{"formula": "amorphous InGaZnO4 of low density (5.53 g/cm³)", "case": "Zn atom (bonded to 6 O at 1.87 to 2.37 Å), defect-free, quenched sample 5", "xc": "HSE06 on r2SCAN geometries", "remark": "such values missed their lab check; a learned potential made the glass", "zinc-67 quadrupolar coupling C_Q [MHz]": -39.1}
{"formula": "a-In–Ga–Zn–O with cation ratio In:Ga:Zn = 1:3:6", "case": "Zn atom (bonded to 4 O; 3.69 Å from the defect) at an O vacancy (charge 0; the missing O was bonded to 1 Ga and 2 Zn; nearest metals Ga at 1.5 Å, Zn at 1.6 Å, Zn at 2.6 Å, Ga at 2.9 Å and Zn at 3.7 Å)", "xc": "LAK on r2SCAN geometries", "remark": "such values missed their lab check; a learned potential made the glass; includes a lasting rearrangement of the glass", "zinc-67 quadrupolar coupling C_Q [MHz]": 27.9}
{"formula": "a-In–Ga–Zn–O with cation ratio In:Ga:Zn = 4:2:3", "case": "Zn atom (bonded to 5 O; to 4 O without the defect; 2.46 Å from the defect) at interstitial H (charge -1; as a hydroxyl; nearest metals Ga at 2.3 Å, Zn at 2.5 Å, Zn at 2.5 Å, Zn at 2.5 Å and Ga at 2.6 Å)", "xc": "HSE06 on r2SCAN geometries", "remark": "such values missed their lab check; a learned potential made the glass; it may ionize in a larger cell; metals trap two of the electrons, and in HSE06 such forms are almost never as stable as charge +1", "zinc-67 quadrupolar coupling C_Q [MHz]": -14.9}
{"formula": "a-In–Ga–Zn–O with cation ratio In:Ga:Zn = 2:3:1", "case": "Zn atom (bonded to 4 O; 3.77 Å from the defect) at an O vacancy (charge 0; the missing O was bonded to 1 In and 3 Ga; nearest metals In at 1.8 Å, Ga at 2.0 Å, Ga at 2.3 Å, Ga at 2.3 Å and Zn at 3.5 Å)", "xc": "r2SCAN", "remark": "such values missed their lab check; a learned potential made the glass", "zinc-67 quadrupolar coupling C_Q [MHz]": -27.7, "EFG asymmetry parameter η": 0.10}
{"formula": "amorphous In-Zn-O with In:Zn = 1:3", "case": "Zn atom (bonded to 5 O; 2.34 Å from the defect) at interstitial H (charge +1; as a hydroxyl; nearest metals Zn at 2.3 Å, Zn at 2.3 Å, Zn at 2.5 Å, Zn at 2.5 Å and In at 2.6 Å)", "xc": "LAK on r2SCAN geometries", "remark": "such values missed their lab check; a learned potential made the glass; the sign means little, as η is near 1", "zinc-67 quadrupolar coupling C_Q [MHz]": -19.0}
{"formula": "a-In–Ga–Zn–O with cation ratio In:Ga:Zn = 1:3:2", "case": "Zn atom (bonded to 4 O; 3.35 Å from the defect) at an O vacancy (charge +2; the missing O was bonded to 1 In and 2 Ga; nearest metals Ga at 2.2 Å, In at 2.6 Å, Ga at 3.0 Å, Zn at 3.4 Å and In at 3.5 Å)", "xc": "LAK on r2SCAN geometries", "remark": "such values missed their lab check; a learned potential made the glass; includes a lasting rearrangement of the glass", "zinc-67 quadrupolar coupling C_Q [MHz]": 19.5}
{"formula": "amorphous In-Ga-Zn oxide (In:Ga:Zn = 5:1:6)", "case": "Zn atom (bonded to 5 O; 3.18 Å from the defect) at interstitial H (charge -1; as H on metal; nearest metals In at 1.9 Å, Zn at 1.9 Å, Zn at 2.4 Å, In at 2.5 Å and Ga at 3.2 Å)", "xc": "HSE06 on r2SCAN geometries", "remark": "such values missed their lab check; a learned potential made the glass; usually not the lowest form at this charge", "zinc-67 quadrupolar coupling C_Q [MHz]": -19.8}
{"formula": "a-In–Ga–Zn–O with cation ratio In:Ga:Zn = 2:1:3", "case": "Zn atom (bonded to 4 O; 3.43 Å from the defect) at an O vacancy (charge 0; the missing O was bonded to 2 In, 1 Ga and 1 Zn; nearest metals Ga at 1.7 Å, In at 2.1 Å, In at 2.4 Å, Zn at 2.7 Å and Zn at 2.9 Å)", "xc": "LAK on r2SCAN geometries", "remark": "such values missed their lab check; a learned potential made the glass; it may ionize in a larger cell", "zinc-67 quadrupolar coupling C_Q [MHz]": 21.5}
{"formula": "a-In–Ga–Zn–O with cation ratio In:Ga:Zn = 2:1:1", "case": "Zn atom (bonded to 4 O; 3.52 Å from the defect) at an O vacancy (charge +2; the missing O was bonded to 2 In, 1 Ga and 1 Zn; nearest metals In at 2.1 Å, Zn at 2.4 Å, Ga at 2.4 Å, In at 2.7 Å and In at 3.5 Å)", "xc": "LAK on r2SCAN geometries", "remark": "such values missed their lab check; a learned potential made the glass; the structure isn't a minimum in HSE06", "zinc-67 quadrupolar coupling C_Q [MHz]": -21.3}
{"formula": "amorphous In-Zn-O with In:Zn = 1:2", "case": "Zn atom (bonded to 5 O; 2.85 Å from the defect) at an O vacancy holding one H (charge -1; as H on metal; the missing O was bonded to 4 In; nearest metals In at 1.9 Å, In at 2.2 Å, In at 2.3 Å, In at 2.7 Å and Zn at 2.9 Å)", "xc": "LAK on r2SCAN geometries", "remark": "such values missed their lab check; a learned potential made the glass; it may ionize in a larger cell; metals trap two of the electrons, and in HSE06 such forms are almost never as stable as charge +1", "zinc-67 quadrupolar coupling C_Q [MHz]": 13.9}